First-principles data

a-In–Ga–Zn–O with cation ratio In:Ga:Zn = 2:1:3, O atom (bonded to 4 Zn; 2.26 Å from the defect) at interstitial H (charge +1; as a hydroxyl; nearest metals Zn at 2.2 Å, Zn at 2.4 Å, Zn at 2.4 Å, Zn at 2.5 Å and Zn at 3.2 Å) by r2SCAN (remark: such values missed their lab check; a learned potential made the glass; includes a lasting rearrangement of the glass) => nuclear quadrupole coupling constant C_Q of ¹⁷O 3.14 MHz, η (EFG) 0.68
amorphous In-Zn-O with In:Zn = 1:2, O atom (bonded to 1 In and 3 Zn at 2.00 to 2.20 Å), pristine, quenched model 3 by HSE06 on r2SCAN geometries (remark: such values missed their lab check; a learned potential made the glass) => nuclear quadrupole coupling constant C_Q of ¹⁷O -2.99 MHz
amorphous In-Ga-O with In:Ga = 1:5, O atom (bonded to 1 In and 2 Ga; 3.84 Å from the defect) at interstitial H (charge -1; as H on metal; nearest metals Ga at 1.5 Å, Ga at 2.3 Å, Ga at 2.9 Å, Ga at 3.3 Å and In at 3.4 Å) by HSE06 on r2SCAN geometries (remark: such values missed their lab check; a learned potential made the glass; usually not the lowest form at this charge) => nuclear quadrupole coupling constant C_Q of ¹⁷O 5.84 MHz
a-In–Ga–Zn–O with cation ratio In:Ga:Zn = 5:1:6, O atom (bonded to 2 In and 2 Zn; 2.52 Å from the defect) at an O vacancy holding one H (charge -1; as H on metal; the missing O was bonded to 2 In and 2 Zn; nearest metals Zn at 1.8 Å, In at 1.9 Å, In at 1.9 Å, Zn at 2.5 Å and Zn at 3.1 Å) by HSE06 on r2SCAN geometries (remark: such values missed their lab check; a learned potential made the glass; the structure isn't a minimum in HSE06; metals trap two of the electrons, and in HSE06 such forms are almost never as stable as charge +1) => nuclear quadrupole coupling constant C_Q of ¹⁷O 1.66 MHz
amorphous Ga-Zn oxide (Ga:Zn = 1:5), O atom (bonded to 1 Ga and 3 Zn; 3.14 Å from the defect) at an O vacancy (charge 0; the missing O was bonded to 1 Ga and 3 Zn; nearest metals Zn at 1.6 Å, Ga at 1.6 Å, Zn at 2.4 Å, Zn at 2.4 Å and Ga at 3.2 Å) by LAK on r2SCAN geometries (remark: such values missed their lab check; a learned potential made the glass) => nuclear quadrupole coupling constant C_Q of ¹⁷O 3.69 MHz
amorphous In-Zn oxide (In:Zn = 2:1), O atom (bonded to 2 In and 2 Zn; 3.35 Å from the defect) at an O vacancy (charge +2; the missing O was bonded to 3 In and 1 Zn; nearest metals In at 2.0 Å, Zn at 2.4 Å, In at 2.5 Å, In at 2.6 Å and Zn at 3.2 Å) by r2SCAN (remark: such values missed their lab check; a learned potential made the glass) => nuclear quadrupole coupling constant C_Q of ¹⁷O 2.51 MHz, η (EFG) 0.09
a-In–Ga–Zn–O with cation ratio In:Ga:Zn = 3:1:1, O atom (bonded to 2 In and 1 Zn; 2.40 Å from the defect) at an O vacancy holding one H (charge -1; as H on metal; the missing O was bonded to 2 In and 2 Zn; nearest metals Zn at 1.7 Å, In at 1.9 Å, Zn at 2.2 Å, In at 2.4 Å and Zn at 3.3 Å) by r2SCAN (remark: such values missed their lab check; a learned potential made the glass; it may ionize in a larger cell; metals trap two of the electrons, and in HSE06 such forms are almost never as stable as charge +1) => nuclear quadrupole coupling constant C_Q of ¹⁷O 5.17 MHz, η (EFG) 0.20
a-In–Ga–Zn–O with cation ratio In:Ga:Zn = 2:1:2, O atom (bonded to 1 In, 1 Ga and 2 Zn; 3.02 Å from the defect) at an O vacancy (charge 0; the missing O was bonded to 2 In and 1 Ga; nearest metals In at 1.5 Å, In at 2.0 Å, Ga at 2.1 Å, Ga at 3.2 Å and Zn at 3.4 Å) by HSE06 on r2SCAN geometries (remark: such values missed their lab check; a learned potential made the glass) => nuclear quadrupole coupling constant C_Q of ¹⁷O 1.77 MHz
Ga₂O₃ in the amorphous phase, O atom (bonded to 3 Ga at 1.82 to 2.00 Å), pristine, quenched model 6 by r2SCAN (remark: such values missed their lab check; a learned potential made the glass) => nuclear quadrupole coupling constant C_Q of ¹⁷O 5.70 MHz, η (EFG) 0.38
amorphous Ga-Zn oxide (Ga:Zn = 5:1), O atom (bonded to 3 Ga; 2.96 Å from the defect) at an O vacancy with one H 2.9 Å away (charge -1; as H on metal; the missing O was bonded to 3 Ga; the metals nearest to the vacant site are Ga at 1.6 Å, Ga at 1.6 Å, Ga at 2.1 Å, Ga at 3.4 Å and Ga at 3.4 Å) by LAK on r2SCAN geometries (remark: such values missed their lab check; a learned potential made the glass; metals trap two of the electrons) => nuclear quadrupole coupling constant C_Q of ¹⁷O 5.31 MHz
a-In–Ga–Zn–O with cation ratio In:Ga:Zn = 3:2:1, O atom (bonded to 4 In; 3.58 Å from the defect) at interstitial H (charge +1; as a hydroxyl; nearest metals Zn at 2.4 Å, In at 2.5 Å, Zn at 2.5 Å, Ga at 2.6 Å and Zn at 2.7 Å) by r2SCAN (remark: such values missed their lab check; a learned potential made the glass; the sign means little, as η is near 1) => nuclear quadrupole coupling constant C_Q of ¹⁷O 2.39 MHz, η (EFG) 0.93
amorphous In-Zn oxide (In:Zn = 1:5), O atom (bonded to 2 In and 2 Zn; 3.75 Å from the defect) at interstitial H (charge +1; as a hydroxyl; nearest metals Zn at 2.4 Å, Zn at 2.5 Å, Zn at 2.5 Å, Zn at 2.6 Å and In at 2.7 Å) by r2SCAN (remark: such values missed their lab check; a learned potential made the glass) => nuclear quadrupole coupling constant C_Q of ¹⁷O -2.59 MHz, η (EFG) 0.24
amorphous In-Ga-Zn oxide (In:Ga:Zn = 1:2:1), O atom (bonded to 1 In and 2 Ga; 3.06 Å from the defect) at an O vacancy holding two H (charge +2; as one H on metal and a hydroxyl; the missing O was bonded to 2 Ga and 1 Zn; nearest metals Ga at 1.6 Å, Zn at 2.7 Å, Ga at 2.8 Å, Ga at 2.8 Å and Ga at 3.1 Å) by LAK on r2SCAN geometries (remark: such values missed their lab check; a learned potential made the glass) => nuclear quadrupole coupling constant C_Q of ¹⁷O 4.39 MHz
amorphous In-Zn-O with In:Zn = 1:3, O atom (bonded to 1 In and 3 Zn; 3.09 Å from the defect) at an O vacancy (charge +2; the missing O was bonded to 1 In and 3 Zn; nearest metals Zn at 2.3 Å, In at 2.3 Å, Zn at 2.6 Å, Zn at 2.7 Å and Zn at 2.7 Å) by r2SCAN (remark: such values missed their lab check; a learned potential made the glass) => nuclear quadrupole coupling constant C_Q of ¹⁷O 1.94 MHz, η (EFG) 0.74
amorphous Ga-Zn-O with Ga:Zn = 1:1, O atom (bonded to 1 Ga and 2 Zn; 1.56 Å from the defect) at interstitial H (charge -1; as a hydroxyl; nearest metals Zn at 2.4 Å, Zn at 2.5 Å, Ga at 2.6 Å, Zn at 2.7 Å and Ga at 2.9 Å) by r2SCAN (remark: such values missed their lab check; a learned potential made the glass; metals trap two of the electrons) => nuclear quadrupole coupling constant C_Q of ¹⁷O -2.87 MHz, η (EFG) 0.71
amorphous In-Ga-O with In:Ga = 1:2, O atom (bonded to 2 In and 2 Ga; 3.41 Å from the defect) at interstitial H (charge +1; as a hydroxyl; nearest metals Ga at 2.5 Å, In at 2.6 Å, Ga at 2.6 Å, In at 2.7 Å and In at 2.9 Å) by HSE06 on r2SCAN geometries (remark: such values missed their lab check; a learned potential made the glass) => nuclear quadrupole coupling constant C_Q of ¹⁷O 1.28 MHz
amorphous In-Ga-Zn oxide (In:Ga:Zn = 5:1:3), O atom (bonded to 2 In and 2 Zn; 2.99 Å from the defect) at an O vacancy holding one H (charge -1; as H on metal; the missing O was bonded to 4 In; nearest metals In at 1.8 Å, In at 1.9 Å, In at 2.1 Å, In at 2.8 Å and Ga at 3.7 Å) by HSE06 on r2SCAN geometries (remark: such values missed their lab check; a learned potential made the glass; it may ionize in a larger cell; metals trap two of the electrons, and in HSE06 such forms are almost never as stable as charge +1) => nuclear quadrupole coupling constant C_Q of ¹⁷O 2.47 MHz
a-In–Ga–Zn–O with cation ratio In:Ga:Zn = 2:3:1, O atom (neighbours Ga at 1.84 Å (which has 4 O), Ga at 1.87 Å (4 O), In at 2.17 Å (5 O); 2.86 Å from the defect) at an O vacancy (charge +2; the missing O was bonded to 2 Ga and 1 Zn; nearest metals Zn at 2.2 Å, In at 2.5 Å, Ga at 2.7 Å, Ga at 3.0 Å and Zn at 3.2 Å) by LAK on r2SCAN geometries (remark: such values missed their lab check; a learned potential made the glass) => nuclear quadrupole coupling constant C_Q of ¹⁷O 4.89 MHz, η (EFG) 0.42
amorphous In-Zn oxide (In:Zn = 5:1), O atom (bonded to 3 In; 3.01 Å from the defect) at an O vacancy holding one H (charge -1; as H on metal; the missing O was bonded to 3 In; nearest metals In at 1.7 Å, In at 1.9 Å, In at 2.3 Å, Zn at 3.0 Å and In at 3.8 Å) by LAK on r2SCAN geometries (remark: such values missed their lab check; a learned potential made the glass; it may ionize in a larger cell; metals trap two of the electrons, and in HSE06 such forms are almost never as stable as charge +1) => nuclear quadrupole coupling constant C_Q of ¹⁷O 3.59 MHz
InGaZnO₄ (amorphous, low density, 5.24 g/cm³), O atom (bonded to 2 Ga and 2 Zn; to 2 Ga and 1 Zn without the defect; 3.22 Å from the defect) at an O vacancy with one H 2.4 Å away (charge -1; as H on metal; the missing O was bonded to 1 Ga and 2 Zn; the metals nearest to the vacant site are Zn at 1.5 Å, Ga at 1.6 Å, Zn at 1.6 Å, Zn at 3.5 Å and Ga at 3.6 Å) by HSE06 on r2SCAN geometries (remark: such values missed their lab check; a learned potential made the glass; metals trap two of the electrons, and in HSE06 such forms are almost never as stable as charge +1) => nuclear quadrupole coupling constant C_Q of ¹⁷O 3.69 MHz
amorphous In-Ga-Zn oxide (In:Ga:Zn = 1:4:1), O atom (bonded to 3 Ga at 1.81 to 1.95 Å), defect-free, quenched sample 8 by HSE06 on r2SCAN geometries (remark: such values missed their lab check; a learned potential made the glass) => nuclear quadrupole coupling constant C_Q of ¹⁷O 5.08 MHz
a-In–Ga–Zn–O with cation ratio In:Ga:Zn = 10:1:1, O atom (neighbours In at 2.09 Å (which has 4 O), In at 2.11 Å (6 O), In at 2.14 Å (5 O); 2.74 Å from the defect) at interstitial H (charge -1; as H on metal; nearest metals In at 1.7 Å, In at 2.0 Å, In at 3.1 Å, In at 3.5 Å and Ga at 3.7 Å) by HSE06 on r2SCAN geometries (remark: such values missed their lab check; a learned potential made the glass; usually not the lowest form at this charge) => nuclear quadrupole coupling constant C_Q of ¹⁷O 3.91 MHz, η (EFG) 0.48
amorphous Ga-Zn oxide (Ga:Zn = 1:2), O atom (bonded to 2 Ga and 2 Zn; to 1 Ga and 2 Zn without the defect; 2.64 Å from the defect) at an O vacancy with one H 2.8 Å away (charge -1; as H on metal; the missing O was bonded to 3 Ga; the metals nearest to the vacant site are Ga at 1.5 Å, Ga at 1.6 Å, Ga at 2.5 Å, Zn at 3.3 Å and Zn at 3.7 Å) by LAK on r2SCAN geometries (remark: such values missed their lab check; a learned potential made the glass; metals trap two of the electrons, and in HSE06 such forms are almost never as stable as charge +1) => nuclear quadrupole coupling constant C_Q of ¹⁷O 3.03 MHz
amorphous In-Ga-O with In:Ga = 2:1, O atom (bonded to 1 In and 2 Ga; 2.87 Å from the defect) at an O vacancy holding two H (charge +2; as one H on metal and a hydroxyl; the missing O was bonded to 2 In and 2 Ga; nearest metals Ga at 1.9 Å, In at 2.2 Å, In at 2.3 Å, Ga at 3.3 Å and Ga at 3.5 Å) by r2SCAN (remark: such values missed their lab check; a learned potential made the glass) => nuclear quadrupole coupling constant C_Q of ¹⁷O 5.21 MHz, η (EFG) 0.72
amorphous Ga-Zn oxide (Ga:Zn = 2:1), O atom (bonded to 2 Ga and 1 Zn; 1.66 Å from the defect) at an O vacancy with two H 3.4 and 5.8 Å away (charge +2; as one H on metal and a hydroxyl; the missing O was bonded to 2 Ga and 1 Zn; the metals nearest to the vacant site are Ga at 1.7 Å, Ga at 2.0 Å, Zn at 2.2 Å, Ga at 3.3 Å and Zn at 3.4 Å) by LAK on r2SCAN geometries (remark: such values missed their lab check; a learned potential made the glass; includes a lasting rearrangement of the glass) => nuclear quadrupole coupling constant C_Q of ¹⁷O 5.48 MHz
a-In–Ga–Zn–O with cation ratio In:Ga:Zn = 1:3:2, O atom (bonded to 1 In, 1 Ga and 1 Zn; to 1 In, 1 Ga and 2 Zn without the defect; 3.02 Å from the defect) at an O vacancy with one H 2.5 Å away (charge -1; as H on metal; the missing O was bonded to 2 In, 1 Ga and 1 Zn; the metals nearest to the vacant site are In at 1.8 Å, In at 1.9 Å, Ga at 2.3 Å, Zn at 2.5 Å and Zn at 3.7 Å) by r2SCAN (remark: such values missed their lab check; a learned potential made the glass; metals trap two of the electrons, and in HSE06 such forms are almost never as stable as charge +1) => nuclear quadrupole coupling constant C_Q of ¹⁷O 3.92 MHz, η (EFG) 0.40
a-In–Ga–Zn–O with cation ratio In:Ga:Zn = 1:3:6, O atom (bonded to 1 Ga and 3 Zn at 1.85 to 2.06 Å), pristine, quenched model 8 by HSE06 on r2SCAN geometries (remark: such values missed their lab check; a learned potential made the glass) => nuclear quadrupole coupling constant C_Q of ¹⁷O -3.97 MHz
amorphous In-Ga-Zn oxide (In:Ga:Zn = 4:1:1), O atom (bonded to 4 In; 3.15 Å from the defect) at an O vacancy with one H 2.9 Å away (charge -1; as H on metal; the missing O was bonded to 3 In and 1 Zn; the metals nearest to the vacant site are In at 1.9 Å, In at 2.1 Å, Zn at 2.2 Å, In at 2.2 Å and In at 3.6 Å) by HSE06 on r2SCAN geometries (remark: such values missed their lab check; a learned potential made the glass; it may ionize in a larger cell; metals trap two of the electrons, and in HSE06 such forms are almost never as stable as charge +1; the sign means little, as η is near 1) => nuclear quadrupole coupling constant C_Q of ¹⁷O -1.43 MHz
amorphous In-Ga oxide (In:Ga = 3:1), O atom (bonded to 3 In and 1 Ga at 1.85 to 2.64 Å), defect-free, quenched sample 6 by r2SCAN (remark: such values missed their lab check; a learned potential made the glass) => nuclear quadrupole coupling constant C_Q of ¹⁷O 2.99 MHz, η (EFG) 0.09
amorphous In2O3, O atom (bonded to 3 In; 2.83 Å from the defect) at interstitial H (charge -1; as a hydroxyl; nearest metals In at 2.5 Å, In at 2.6 Å, In at 2.8 Å, In at 2.9 Å and In at 3.0 Å) by LAK on r2SCAN geometries (remark: such values missed their lab check; a learned potential made the glass; it may ionize in a larger cell; metals trap two of the electrons, and in HSE06 such forms are almost never as stable as charge +1; includes a lasting rearrangement of the glass) => nuclear quadrupole coupling constant C_Q of ¹⁷O 3.54 MHz
a-In–Ga–Zn–O with cation ratio In:Ga:Zn = 2:1:1, O atom (bonded to 2 In and 1 Ga; 2.76 Å from the defect) at an O vacancy (charge +2; the missing O was bonded to 2 Ga and 1 Zn; nearest metals Ga at 1.8 Å, Zn at 1.9 Å, Ga at 2.7 Å, Ga at 2.7 Å and Ga at 3.4 Å) by HSE06 on r2SCAN geometries (remark: such values missed their lab check; a learned potential made the glass) => nuclear quadrupole coupling constant C_Q of ¹⁷O 5.98 MHz
amorphous In-Zn-O with In:Zn = 1:1, O atom (bonded to 2 In and 1 Zn; 3.49 Å from the defect) at interstitial H (charge -1; as H on metal; nearest metals Zn at 1.6 Å, Zn at 1.6 Å, In at 2.9 Å, In at 2.9 Å and In at 3.2 Å) by r2SCAN (remark: such values missed their lab check; a learned potential made the glass; usually not the lowest form at this charge; includes a lasting rearrangement of the glass) => nuclear quadrupole coupling constant C_Q of ¹⁷O 5.49 MHz, η (EFG) 0.40